Computed values

With PET-MAD-S 1.6 (machine-learned potential), we obtain for SbAl4BAs6 (space group P3m1) a lowest optical phonon at the zone centre (negative if imaginary) of 23.80 cm⁻¹.
With rigid-ion Morse (force field), we obtain for BaCa5ZrO8 (space group Immm) a lowest optical phonon at the zone centre (negative if imaginary) of 72.00 cm⁻¹.
Calculations on tetragonal ZnFe2O4 (space group I41/amd) with MACE-MPA-0 (machine-learned potential) (remark: doubtful) yield a lowest optical phonon at the zone centre (negative if imaginary) of 122.9 cm⁻¹.
Calculations on C7H8Se (space group P21) (at 2 GPa) with rVV10 yield a lowest optical phonon at the zone centre (negative if imaginary) of 47.03 cm⁻¹.
Calculations on orthorhombic ZrMo5 (space group Cmmm) with DFT-PBEsol yield a lowest optical phonon at the zone centre (negative if imaginary) of 176.5 cm⁻¹.
With MACE-MPA-0 (machine-learned potential), we obtain for tetragonal CoPd4In5 (space group P4/mmm) a lowest optical phonon at the zone centre (negative if imaginary) of 41.40 cm⁻¹.
With MACE-MPA-0 (machine-learned potential), we obtain for tetragonal FePtAuCu (space group I-4m2) a lowest optical phonon at the zone centre (negative if imaginary) of 84.61 cm⁻¹.
With SevenNet-l3i5 (machine-learned potential), we obtain for cubic WNi7 (space group Fm-3m) a lowest optical phonon at the zone centre (negative if imaginary) of 87.92 cm⁻¹.
Calculations on tetragonal MgMnPt2N (space group P4/mmm) with MACE-MPA-0 (machine-learned potential) (remark: not the ground state) yield a lowest optical phonon at the zone centre (negative if imaginary) of -54.35 cm⁻¹.
Calculations on UGa2 (space group P6/mmm) with DFT (LDA) (remark: doubtful: the cell's symmetry or starting geometry may have kept it from a lower structure) yield a lowest optical phonon at the zone centre (negative if imaginary) of 115.3 cm⁻¹.
Calculations on BaNiCu2 (space group R-3m) with PET-OMat-S (machine-learned potential) yield a lowest optical phonon at the zone centre (negative if imaginary) of 48.12 cm⁻¹.
With DFT-PBEsol, we obtain for orthorhombic BaSrRhH5 (space group Imm2) a lowest optical phonon at the zone centre (negative if imaginary) of 101.2 cm⁻¹.
Calculations on WTi8 (space group I4/mmm) with PET-OMat-S (machine-learned potential) yield a lowest optical phonon at the zone centre (negative if imaginary) of -90.27 cm⁻¹.
With DFT-HSE06, we obtain for CoCu3Sn4 (space group P-3m1) a lowest optical phonon at the zone centre (negative if imaginary) of 69.51 cm⁻¹.
Calculations on K2I3BrF2 (space group I4mm) with PET-MAD-S 1.6 (machine-learned potential) yield a lowest optical phonon at the zone centre (negative if imaginary) of 41.41 cm⁻¹.
With MACE-MPA-0 (machine-learned potential), we obtain for AgHgPS2O2 (space group C2) a lowest optical phonon at the zone centre (negative if imaginary) of 37.07 cm⁻¹.